Calculated properties

Compound; Space group; Case; Functional; Remark; Result
the aqueous equilibrium [VO(H2O)5]²⁺ + C2H4O7P2⁴⁻ ⇌ [VO(C2H5O7P2)(OH)(H2O)2]²⁻ + 2 H2O; -; ligand, in any protonation state: 1-hydroxyethane-1,1-diphosphonate; PBE0-D3(BJ)/SMD//B3LYP-D4 with no outer waters; "the same calculation in ωB97M-V/SMD missed its lab check; the method's mean absolute error on like measurements is 10.0 log units"; log10 of the complex formation constant at 25 °C 45.0
reaction Si(CH3)2(OC(CF3)(CHC(CF3)(O)))* → hfac* + Si(CH3)2* on Cu(111); -; hfac: hexafluoroacetylacetonate; harmonic transition-state theory on RPBE//rev-vdW-DF2; -; "log10 of the forward rate coefficient in s⁻¹ at 200 °C 13.0; log10 of the forward rate coefficient in s⁻¹ at 300 °C 13.1; log10 of the forward rate coefficient in s⁻¹ at 400 °C 13.1; base-10 logarithm of the per-site reverse rate constant in s⁻¹ at 300 °C and unit coverages 9.0"
amorphous indium-zinc oxide (1:5 In:Zn); -; "O atom (bonded to 4 Zn; 3.84 Å from the defect) at interstitial H (charge -1; as a hydroxyl; nearest metals Zn at 2.4 Å, Zn at 2.4 Å, Zn at 2.4 Å, Zn at 2.6 Å and Zn at 2.7 Å)"; r2SCAN meta-GGA; "such values missed their lab check; a learned potential made the glass; metals trap two of the electrons, and in HSE06 such forms are almost never as stable as charge +1; includes a lasting rearrangement of the glass"; "¹⁷O NMR quadrupolar coupling parameter C_Q 2.84 MHz; EFG asymmetry parameter η 0.63"
α-alumina; #167; Ptᵢ defect, total magnetization (μB): 0 for q = 0, 1 for q = -1, metastable minimum for q = 0; DD-r2SCAN; one charge is never the lowest (negative U); "mass-weighted lattice relaxation ΔQ between the 0 and -1 charge states 7.99 amu^½ Å; maximum atomic displacement between charge states 0 and -1 0.65 Å"
amorphous gallium-zinc oxide (5:1 Ga:Zn); -; "O atom (bonded to 3 Ga; 3.04 Å from the defect) at an O vacancy (charge 0; the missing O was bonded to 3 Ga; nearest metals Ga at 1.4 Å, Ga at 1.6 Å, Ga at 2.6 Å, Ga at 3.3 Å and Ga at 3.3 Å)"; r2SCAN meta-GGA; "such values missed their lab check; a learned potential made the glass; includes a lasting rearrangement of the glass"; "¹⁷O NMR quadrupolar coupling parameter C_Q 5.86 MHz; EFG asymmetry parameter η 0.63"
(213̄1) twin-matrix interface in HCP titanium; -; -; r2SCAN meta-GGA; may depend on the cell's size; minimum Ti-Ti distance 2.53 Å
transition state of the gas-phase abstraction Rh(EtCp)(cod) + CH3 → Rh(cyclo[C(CHCH3)CHCHCHCH])(cod) + CH4; -; "doublet path; cod: 1,5-cyclooctadiene"; ωB97X-D3(BJ); -; "magnitude of the imaginary wavenumber 1662 cm-1; q_Hirshfeld (first reactant fragment) 0.02 e; net unpaired spin population on the atoms from the first reactant 0.46"
polar orthorhombic (Pca21) HfO2 with La on 12.5% of the cation sites, Si on 6.25% of the cation sites and compensating vacancies on 3.12% of the O sites; -; stress-free, one quasi-random Hf26La4Si2O62 cell, uniform polarization reversal with the polar and spacer layers swapping roles; HSE06 on r2SCAN+rVV10 geometries; "not checked against measurements; probably an upper bound"; transition-state energy for polarization switching, relative to the initial polar state 43.4 meV per formula unit
Al₀.₆₇Sc₀.₃₃N (wurtzite), Y content 16.7% of cation sites; -; (0001) film, εxx = εyy = 0%, single SQS cell (Al₂₄Sc₁₆Y₈N₄₈), lowest unconstrained switching pathway found, 48 f.u. switched; HSE06 on r2SCAN+rVV10 geometries; not checked against measurements; transition-state energy for polarization switching, relative to the initial polar state 43.1 meV per formula unit
the second intermediate in the aqueous oxidation of the Ge-Ge bond of GeH2(OH)-GeH3 (a cluster model of germanium) by H2SO5; -; "3 further explicit waters, etchant at 1 mol/L, its parts already together, multistep oxidation; at this point: adduct"; B3LYP-D4/C-PCM; -; Ge–Ge(leaving group) distance 2.433 Å
SiHCl₃ adsorbed on Co/Si-terminated CoSi(100) precovered with 0.6 iPr-dad per nm²; -; 1.56 nm² cell, iPr-dad: 1,4-diisopropyl-1,4-diazabutadiene; rev-vdW-DF2; -; "shortest adsorbate-to-substrate Si–Co bond distance 2.19 Å; shortest adsorbate-to-substrate H–Co bond distance 1.51 Å; shortest adsorbate-to-substrate Cl–Co bond distance 2.36 Å; longest Cl-Si bond length in the adsorbate 2.27 Å; Si–H bond distance in the adsorbate 1.88 Å"
isolated (0001)-oriented La₂O₃ film with 4 cation layers, taken from the hexagonal P-3m1 structure; -; orientation referred to a 3.9 Å × 3.9 Å × 6.1 Å cell, 2×2 periodic cell, after adsorption of 3 HF per 53 Å² on each face; r2SCAN+rVV10; "not checked against measurements; the film left that phase as it relaxed, and what it became depends on the search; the phase may yet survive in DFT"; "⟨dM–OH⟩ for surface μ_3-OH 2.65 Å; average Bader charge per surface OH group with 3 cation neighbors -0.78 e"
dissociation of adsorbed Ru(acac)2(CO)₂ into Ru(acac)(CO)₂* and acac* on ruthenium(0001) bearing an Si precoverage of 12.6 nm⁻²; -; 1.59 nm² cell, acac: acetylacetonate; harmonic transition-state theory on optB88-vdW//rev-vdW-DF2; "the same calculation in rev-vdW-DF2 missed its lab check on clean surfaces' barriers; the layer has a lower arrangement that the search missed; the search may have missed a lower arrangement of the layer; the path may rise further; only an estimate, as no saddle converged; may be too fast, as any rise to the separated fragments isn't counted"; log10 γ at 300 °C, γ = reaction probability per gas-surface collision -3.1
ZnO (P63mc) with Bi on 6.25% of the Zn sites (2.6×10²¹ cm⁻³); -; periodic array of neutral dopants, at the undoped r2SCAN lattice, no spin-orbit coupling; LAK on r2SCAN geometries; the same calculation in HSE06 missed its lab check; "increase in the optical gap ΔEg,opt (undoped host, rigid bands, equal electron density) 1.965 eV; m*e,opt of the undoped host in the RBA at matched carrier density 0.579 m0; unscreened plasma energy of the undoped host in the rigid-band approximation at the same electron concentration 2.51 eV"
regular Hf–O bond near the interface of orthorhombic-phase Hf₀.₅Zr₀.₅O₂(100) on amorphous Al₂O₃; -; 0.0 Å into the amorphous Al2O3 from interface 1, total charge 0, reaction: among the atoms of Hf-O + H2O, a step that breaks Al-O, Al-O, Al-O and O-H and forms Zr-O, Hf-O, Al-O, Al-O, Al-O and O-H; RPBE + transition-state theory with a kT/h prefactor; "one path at one site in one model; a more direct path may be much lower; not checked against measurements"; "lg(kf/s⁻¹), ZPE-corrected, at 125 °C -3.8; lg(kf/s⁻¹), ZPE-corrected, at 400 °C 3.3; decadic logarithm of the ZPVE-corrected rate constant of the reverse reaction in s⁻¹ at 125 °C 0.7; decadic logarithm of the ZPVE-corrected rate constant of the reverse reaction in s⁻¹ at 400 °C 5.9"
amorphous phase of ZrO₂; -; reaction Zr-O + H2S → Zr-SH + H-O of one molecule with one Zr-O bond, at one 2.23 Å bond picked for a low transition state, with the attacked Zr bonded to 6 O, and the leaving O to 4 Zr at angles of 96°, 100° and 121° to the bond, with the molecule beside it, before it reacts; r2SCAN+rVV10; "a learned potential made the glass; other bonds change too"; "leaving-group distance d(Zr–O_lg) at the attacked Zr 2.29 Å; Zr–S distance (attacked atom to the molecule's S) 3.39 Å; r(S_mol···H_transferred) 1.35 Å; internuclear distance r from the migrating H to the leaving-group O 4.04 Å"
gaseous MoCl2Br3; -; name: tribromodichloromolybdenum; G0W0@ωB97X-D3(BJ)//ωB97X-D3(BJ); not checked against measurements; "binding energy of occupied level 7 counted down from the HOMO, degenerate levels counted once 11.2 eV; binding energy of occupied level 8 counted down from the HOMO, degenerate levels counted once 11.4 eV; binding energy of occupied level 9 counted down from the HOMO, degenerate levels counted once 12.2 eV; binding energy of occupied level 10 counted down from the HOMO, degenerate levels counted once 12.6 eV; binding energy of occupied level 11 counted down from the HOMO, degenerate levels counted once 12.7 eV; binding energy of occupied level 12 counted down from the HOMO, degenerate levels counted once 13.2 eV"
OH-terminated m-HfO₂(1̄11) (terminal OH: 2.3 nm⁻², bridging OH: 2.3 nm⁻²); -; "N atom (in C10H24N3W; bonded to C and W, and to Hf of the surface) of the adsorbed product of the step O-H* + W(NtBu)2(NMe2)2 → O-W(NtBu)2(NMe2)* + HNMe2, surface coverage 0.76 nm⁻²"; PBEsol ΔSCF on r2SCAN+rVV10 geometries; "its lab check passed, but had no case like this; the product may have lower forms"; N 1s binding energy (referenced to the vacuum level of the adsorbate-free surface, calibrated to one measured line) 402.06 eV
rutile GeO2; P42/mnm; Rh on Ge's site, in its lowest form at each charge; HSE06 hybrid DFT; "the supercell may bias an open shell's anisotropy; not checked against measurements"; "minimum principal component of the elastic dipole tensor, charge state +1, Fermi level at the valence band maximum (positive for expansion) 3.1 eV; intermediate principal component of the defect elastic dipole in charge state +1, Fermi energy at the valence-band maximum, positive for a defect that expands the host 5.7 eV; most positive principal value of the elastic dipole tensor for charge state +1, Fermi level pinned at the VBM (positive for an expansive defect) 9.0 eV"
4H-silicon carbide; #186; Nᵢ–Nᵢ complex, ground-state configuration in each charge state; HSE06 hybrid DFT; not checked against measurements; "lowest principal elastic dipole moment at charge 0 (positive sign: defect expands the lattice) 9.7 eV; P2 (q = 0), elastic dipole tensor eigenvalue with P1 ≤ P2 ≤ P3 (positive for expansion) 17.8 eV; largest principal value of the elastic dipole tensor in charge state 0 (positive for lattice expansion) 52.1 eV"
hydrogen interstitial in a-Ga₂O₃; -; N = 180 atoms, sample 5; HISS + transition-state theory with r2SCAN prefactors; "a learned potential made the glass; the activation energy is too high, to judge by measurements"; "log D (base 10, D in cm²/s) for the +1 charge state at 100 °C -19.5; log D (base 10, D in cm²/s) for the +1 charge state at 200 °C -15.7; log D (base 10, D in cm²/s) for the +1 charge state at 300 °C -13.2; log D (base 10, D in cm²/s) for the +1 charge state at 400 °C -11.5"
aqueous conversion of [Mo(C2H5O7P2)(OH)(H2O)3]⁻ (octahedral, quartet, ligand bound by 2 phosphoryl O, protonated at alcohol O and phosphoryl O) to [Mo(C2H4O7P2)(H2O)4]⁻ (octahedral, quartet, ligand bound by 2 phosphoryl O, protonated at alcohol O); -; "balanced by liquid water; ligand, in any protonation state: 1-hydroxyethane-1,1-diphosphonate"; LC-ωPBE-D3(BJ)/SMD//B3LYP-D4 with no outer waters; not checked against measurements; standard Gibbs free energy change at 25 °C 4.6 kJ/mol
O vacancy near the interface of SiO₂ on the ±c polar faces of 4H-SiC; -; 5.2 Å into the amorphous SiO2 from interface 1, the Si face, (0001), of 4H-SiC against SiO2, total charge 0, reaction: Si-Si + a free H atom → Si• + H-Si, or a bridge of H; HISS; "one path at one site in one model; more than one step, with one saddle converged; not checked against measurements"; barrier height for the reverse reaction 2.22 eV
As dangling bond (backed by two Ga) with added SH near the interface of Al2O3 on As-terminated GaAs(001); -; 0.7 Å inside the GaAs from interface 1, where its top As-terminated (001) surface meets Al₂O₃; r2SCAN meta-GGA; "one site in one model; one charge is only metastable; a lower structure may be missing; the passivant doesn't stay bonded at the defect; the defect moves or rebonds away from this site; the same calculation in HSE06 missed its lab check"; ε(+1/0) − E_VBM, GaAs -0.80 eV
gaseous 1-C4H8; -; name: 1-butene; G0W0@ωB97X-D3(BJ)//ωB97X-D3(BJ); -; "binding energy of occupied level 1 counted down from the HOMO, degenerate levels counted once 9.9 eV; binding energy of occupied level 2 counted down from the HOMO, degenerate levels counted once 12.2 eV; binding energy of occupied level 3 counted down from the HOMO, degenerate levels counted once 12.7 eV; binding energy of occupied level 4 counted down from the HOMO, degenerate levels counted once 13.0 eV; binding energy of occupied level 5 counted down from the HOMO, degenerate levels counted once 13.9 eV; binding energy of occupied level 6 counted down from the HOMO, degenerate levels counted once 14.8 eV"
a-In–Ga–Zn–O with cation ratio In:Ga:Zn = 2:3:1; -; "Ga atom (neighbours O at 1.87, 1.87, 1.97 and 2.01 Å; H at 1.69 Å; nearest metal Ga at 3.19 Å; 1.69 Å from the defect) at an O vacancy with one H 4.2 Å away (charge -1; as H on metal; the missing O was bonded to 2 In and 2 Ga; the metals nearest to the vacant site are In at 1.6 Å, Zn at 1.8 Å, Ga at 1.9 Å, Ga at 3.1 Å and Ga at 3.6 Å)"; HSE06 ΔSCF on r2SCAN geometries; "not checked against measurements; a learned potential made the glass; it may ionize in a larger cell; metals trap two of the electrons, and in HSE06 such forms are almost never as stable as charge +1; without the cell's charged background, about 0.2 eV higher per unit of positive charge"; Ga 2p BE shift vs. mean Ga BE of the defect-free film -0.73 eV
boron arsenide (BAs); #216; under [211] uniaxial tensile stress; RPBE; the same calculation in r2SCAN missed its lab check; ideal tensile strength (first maximum of the true stress) 26.1 GPa
W_Al at the (211) twin boundary in θ-CuAl₂; -; with 1.36 solute atoms per square nanometre; RPBE; "not checked against measurements; may include another fault beside the boundary"; lowest segregation energy relative to the same kind of site in bulk CuAl₂ (negative if bound) -0.76 eV
B1 PbS; -; Er on Pb's site; DD-RSH-CAM; "a further charge may be stable; this method missed its lab check"; "highest stable charge state 1 e; q_min (lowest stable charge state) 0.00 e"
reaction Hf(CpH)* → Hf* + CpH* on Hf/N-terminated HfN(100); -; -; harmonic transition-state theory on RPBE//rev-vdW-DF2; DFT didn't follow the whole path; "log10 of the forward rate coefficient in s⁻¹ at 200 °C -16.1; log10 of the forward rate coefficient in s⁻¹ at 300 °C -11.2; log10 of the forward rate coefficient in s⁻¹ at 400 °C -7.8; base-10 logarithm of the per-site reverse rate constant in s⁻¹ at 300 °C and unit coverages 0.8"
OH-covered a-SiO₂ with 4.1 OH sites per nm²; -; "reaction (O)2ZrCl2* + H2O → (O)2ZrCl(OH)* + HCl (co-reactant's ligand exchange; following O-H* + ZrCl4 → O-ZrCl3* + HCl and then O-H* + O-ZrCl3* → (O)2ZrCl2* + HCl; the grafted Zr is bonded to two O and one OH of the surface), A_cell = 1.45 nm²"; transition-state theory on rev-vdW-DF2//r2SCAN+rVV10; "r2SCAN+rVV10 missed its lab check on barriers; one patch of a glass that a learned potential made; the products lie above the transition state"; common logarithm of the rate coefficient in s⁻¹ for reaction from the adsorbed state at T = 400 °C 6.3
amorphous In-Zn oxide (In:Zn = 5:1); -; "O atom (bonded to 3 In; to 4 In without the defect; 2.78 Å from the defect) at an O vacancy holding two H (charge 0; as two H on metals; the missing O was bonded to 2 In and 1 Zn; nearest metals Zn at 2.0 Å, In at 2.2 Å, In at 2.5 Å, Zn at 2.7 Å and In at 3.5 Å)"; r2SCAN meta-GGA; "such values missed their lab check; a learned potential made the glass; includes a lasting rearrangement of the glass"; "¹⁷O NMR quadrupolar coupling parameter C_Q 3.52 MHz; EFG asymmetry parameter η 0.64"